- (-111) HfF4, reaction Hf(CH3)* + F* + Al(CH3)3(g) → Hf(CH3)2* + AlF(CH3)2(g) at a top Hf atom (originally bonded to 6 F), A = 1.78 nm² per surface cell: rev-vdW-DF2//r²SCAN+rVV10 (remark: not checked against measurements) reaction energy of the ligand's uptake 0.32 eV
- six-coordinate site of α-AlF3(01-12), reaction Al(NMe2)2* + F* + Ga(NMe2)3(g) → Al(NMe2)3* + GaF(NMe2)2(g) at a top Al atom (originally bonded to 6 F), A = 1.92 nm² per surface cell: rev-vdW-DF2//r²SCAN+rVV10 (remark: not checked against measurements; a state may be metastable) reaction energy of the ligand's uptake 0.26 eV
- fluorinated m-ZrO2(-111), F areal density 18.0 × 10¹⁴ cm⁻², reaction Zr* + TMEDA(g) → Zr(TMEDA)* (TMEDA = tetramethylethylenediamine) at a top Zr atom (originally bonded to 6 F; already out on the surface, 6.4 Å from its lattice site), 1.33 nm² supercell with the surface rebuilt: rev-vdW-DF2//r²SCAN+rVV10 (remark: not checked against measurements; the surface has many rebuilt forms, and lower ones may exist; the surface is metastable, as it has a lower form) reaction energy of the ligand's uptake -2.17 eV
- (111) SrF2, reaction Sr* + F* + HBr(g) → SrBr* + HF(g) at a top Sr atom (originally bonded to 7 F), A = 1.29 nm² per surface cell: RPBE//r²SCAN+rVV10 (remark: not checked against measurements) reaction energy of the ligand's uptake -0.07 eV
- (10-10) LaCl3, reaction La(OH)2* + Cl* + H2O(g) → La(OH)3* + HCl(g) at a top La atom (originally bonded to 8 Cl), A = 1.96 nm² per surface cell: ωB97M-V//r²SCAN+rVV10 (remark: not checked against measurements) reaction energy of the ligand's uptake 0.61 eV
- ScF3(100) at its fivefold site, reaction Sc* + F* + H2O(g) → Sc(OH)* + HF(g) at a top Sc atom (originally bonded to 5 F), 1.62 nm² cell: r²SCAN+rVV10 (remark: not checked against measurements; includes a rearrangement of the surface) reaction energy of the ligand's uptake 0.45 eV
- (01-12) InF3, reaction In(SCH3)2* + F* + CH3SH(g) → In(SCH3)3* + HF(g) at a top In atom (originally bonded to 6 F), A = 1.17 nm² per surface cell: rev-vdW-DF2//r²SCAN+rVV10 (remark: not checked against measurements; a state may be metastable) reaction energy of the ligand's uptake 0.31 eV
- (110) NiF2, reaction Ni* + NH3(g) → Ni(NH3)* at a top Ni atom (originally bonded to 5 F), A = 1.20 nm² per surface cell: RPBE//r²SCAN+rVV10 (remark: not checked against measurements) reaction energy of the ligand's uptake -1.20 eV